[rev-vdW-DF2] HCHO* dissociation to CH2* + O* on the (110) face of the γ phase of TiAl, Al-terminated (remark: not checked against measurements): reaction energy (each species adsorbed separately) = -1.75 eV
[optB88-vdW//r2SCAN+rVV10] SiOCH model surface of methylated a-SiO2 (2.8 Si-CH3/nm², 1.4 OH/nm²), reaction C-H* + RuO4 → C-(RuO4·H)* at a full inhibitor layer of 1,3-dimethylimidazol-2-ylidene (bound by IMe + H* → C5H9N2*; 0.7 per nm²), 1.45 nm² surface unit cell (remark: not checked against measurements; one patch of a glass that a learned potential made; the slab may have a lower form): reaction energy (from the separated reactants to the adsorbed products) = -0.81 eV
[rev-vdW-DF2] elementary step cyclo[C(CH2CH3)(SiH2)CHCHCHCH]_ads → cyclo[C(CH2CH3)(SiH)CHCHCHCH]_ads + H_ads at the Si-terminated NiSi2(111) surface (remark: not checked against measurements): reaction energy (each species adsorbed separately) = -0.28 eV
[RPBE//rev-vdW-DF2] the reaction TiBr3* → TiBr2* + Br* on Al-terminated Al3Ti(110) (remark: this method puts whole depositions too far uphill; the program warned about an electronic state): reaction energy (each species adsorbed separately) = 0.09 eV
[rev-vdW-DF2//r2SCAN+rVV10] H/Si(100)-(2×1) at one H per dimer atom, reaction Si-H* + RuCp2 → Si-Ru(C5H5)* + CpH (RuCp2 = bis(cyclopentadienyl)ruthenium), 1.18 nm² surface unit cell (remark: not checked against measurements): reaction energy (from the separated reactants to the adsorbed products) = 1.06 eV, reaction energy (from the separated reactants to the separated products) = 1.68 eV, desorption energy of the gaseous product = 0.62 eV
[rev-vdW-DF2 on r2SCAN+rVV10 geometries] amorphous SiOC (9 at.% C, no H, modeled as Si42C10O64), reaction Si-O + HCl → Si-Cl + H-O of one molecule with one Si-O bond, at one Si–O–Si linkage of 92°, 1.65 Å breaking bond selected for a low-energy saddle point, target Si bonded to 3 O and 1 C, leaving O to 2 Si (remark: the same calculation in r2SCAN+rVV10 missed its lab check on reaction energies; the glass is a bond-switching model): reaction energy (from the free gas and the empty glass, negative if favourable) = -0.32 eV
[rev-vdW-DF2//r2SCAN+rVV10] amorphous TiO2 with 4.1 OH per nm², reaction O-H* + HfCp2Me2 → O-Hf(C5H5)Me2* + CpH (HfCp2Me2 = bis(cyclopentadienyl)dimethylhafnium), 1.46 nm² cell (remark: not checked against measurements; one patch of a glass that a learned potential made): reaction energy (from the separated reactants to the adsorbed products) = -1.16 eV, reaction energy (from the separated reactants to the separated products) = -0.58 eV, reaction energy (from the separated reactants to the separated products, with the surface annealed) = -0.68 eV, desorption energy of the gaseous product = 0.58 eV
[r2SCAN on r2SCAN+rVV10 geometries] amorphous-phase Si2N2O, reaction Si-N + HF → Si-F + H-N of one molecule with one Si-N bond, at one Si–N–Si linkage of 126°, 1.63 Å breaking bond selected for a low-energy saddle point, target Si bonded to 3 N and 1 O, leaving N to 2 Si (remark: the same calculation in r2SCAN+rVV10 missed its lab check on reaction energies; a learned potential made the glass; the molecule splits at another bond first; the attacked bond doesn't fully break): reaction energy (from the free gas and the empty glass, negative if favourable) = -0.71 eV